Calculated properties

Bi6MoO12 (R-3), P substituting for O (next to 2 Bi), 1 in 24 by DFT (LDA) → net μ_spin per cell 1 μ_B, maximum spin magnetic moment on a single atom 0.569 μ_B
beta-ZnC2O4, point defect Ga_Zn, 1 in 6 by DFT (LDA) → net μ_spin per cell 1 μ_B, maximum spin magnetic moment on a single atom 0.077 μ_B
tetragonal perovskite PbTiO3, point defect Sb_Pb, 1 in 8 by DFT-r2SCAN (remark: doubtful) → net μ_spin per cell 0.111 μ_B, maximum spin magnetic moment on a single atom 0.014 μ_B
SnGe2Si9 (R3), N substituting for Ge (site 2 of 2), 1 in 8 by DFT-r2SCAN → net μ_spin per cell 1 μ_B, maximum spin magnetic moment on a single atom 0.265 μ_B
Ba2MgGe2O7 (P-421m), point defect Cl_O (next to 1 Ge), 1 in 14 by AM05 → net μ_spin per cell 0.972 μ_B, maximum spin magnetic moment on a single atom 0.259 μ_B
CaCrF5 (C2/c), point defect In_Ca, 1 in 4 by r2SCAN+rVV10 → net μ_spin per cell 13 μ_B, maximum spin magnetic moment on a single atom 2.595 μ_B
WMo2Cr (F-43m), Sb substituting for Cr, 1 in 8 by rVV10+U (remark: doubtful: the moment doesn't fit the electron count, so bands are partly filled on this k-mesh) → net μ_spin per cell 4.75 μ_B, maximum spin magnetic moment on a single atom 1.911 μ_B
CrMn2Ga (Fm-3m), neutral Mn vacancy, 32-atom cell by DFT-PBEsol (remark: doubtful: the cell, or its vacuum, may be too small for this result) → net μ_spin per cell 8.872 μ_B, maximum spin magnetic moment on a single atom 1.719 μ_B
CaV2O6 (C2/m), point defect Ta_Ca, 16.7% Ta by DFT-r2SCAN → net μ_spin per cell 3 μ_B, maximum spin magnetic moment on a single atom 0.722 μ_B
Ga2Al3N5 (I4/mmm), point defect Zn_Al (site 1 of 2), 1 in 15 by DFT-PBEsol (remark: doubtful: the moment doesn't fit the electron count, so bands are partly filled on this k-mesh) → net μ_spin per cell 0.655 μ_B, maximum spin magnetic moment on a single atom 0.048 μ_B
Bi2CuO4 (P4/ncc), Mo substituting for Bi, 1 in 8 by DFT-r2SCAN (remark: not the ground state) → net μ_spin per cell 1 μ_B, maximum spin magnetic moment on a single atom 0.415 μ_B
N2H3I3 (P21/m), neutral H vacancy (site 1 of 2), 32-atom cell by EV93 → net μ_spin per cell 1 μ_B, maximum spin magnetic moment on a single atom 0.397 μ_B